Relaxed structures from a DFT study of a free-standing (001) film of 6 cation layers cut from antipolar orthorhombic (Pbca) ZrO2; indexed on a 10.1 × 5.3 × 5.1 Å cell, at -1.5% biaxial strain, bare

They can include metastable forms, forms that only their symmetry keeps from distorting, and reference structures, such as a clean host or a free molecule. Many lattices were held, and may come from another functional. Learned potentials proposed many of the starting structures, and made any amorphous part.

A film (48 O and 24 Zr atoms), relaxed in r2SCAN+rVV10:
72
Lattice="5.1838 0 0 0 9.9174 0 0 0 29.5" pbc="T T F"
O 1.503 4.079 6.982
O 4.227 6.256 6.993
O 4.35 9.098 7.022
O 4.178 2.123 7.213
Zr 0.317 5.197 8.037
Zr 3.328 7.665 7.981
Zr 2.695 2.991 8.122
Zr 4.878 0.587 8.281
O 1.564 1.426 8.635
O 1.697 6.547 8.633
O 3.951 4.286 9.202
O 3.619 9.179 9.448
O 0.978 9.197 9.62
O 1.345 4.113 9.691
O 4.107 6.769 9.725
O 3.874 1.813 9.88
Zr 2.326 0.503 10.547
Zr 2.505 5.605 10.511
Zr 4.978 3.291 10.894
Zr 4.959 8.27 10.933
O 1.169 6.784 11.415
O 1.103 1.831 11.459
O 3.872 4.787 11.862
O 3.833 9.757 11.975
O 1.298 4.389 12.285
O 1.28 9.335 12.256
O 4.034 7.312 12.62
O 4.087 2.43 12.66
Zr 0.191 0.924 13.233
Zr 0.221 5.872 13.225
Zr 2.785 3.676 13.581
Zr 2.8 8.634 13.589
O 1.504 7.125 14.125
O 1.502 2.171 14.151
O 3.906 0.215 14.6
O 3.907 5.162 14.552
O 1.276 4.76 14.948
O 1.277 9.706 14.899
O 3.681 7.751 15.348
O 3.679 2.797 15.375
Zr 2.383 1.288 15.91
Zr 2.398 6.247 15.918
Zr 4.962 4.05 16.276
Zr 4.992 8.997 16.266
O 1.097 7.492 16.84
O 1.149 2.61 16.88
O 3.903 0.587 17.244
O 3.885 5.533 17.215
O 1.349 0.165 17.525
O 1.31 5.134 17.638
O 4.08 8.091 18.041
O 4.014 3.137 18.085
Zr 0.224 1.65 18.567
Zr 0.204 6.63 18.606
Zr 2.678 4.317 18.989
Zr 2.856 9.417 18.952
O 1.309 8.108 19.62
O 1.076 3.152 19.774
O 3.838 5.809 19.809
O 4.204 0.724 19.879
O 1.563 0.741 20.051
O 1.232 5.635 20.298
O 3.485 3.375 20.866
O 3.618 8.495 20.865
Zr 0.305 9.334 21.219
Zr 2.488 6.931 21.378
Zr 1.854 2.256 21.519
Zr 4.866 4.724 21.463
O 1.005 7.799 22.287
O 0.832 0.824 22.478
O 0.957 3.666 22.506
O 3.68 5.843 22.518
